DFT results

Crystal; Symmetry; System; Functional; Volume per atom [Å³ per atom]
Ti2GaN; R-3m; at 5 GPa; optB86b-vdW; 12.5
monoclinic As1 Bi2 Ga4 In2 P3; C2; -; HSE; 26.0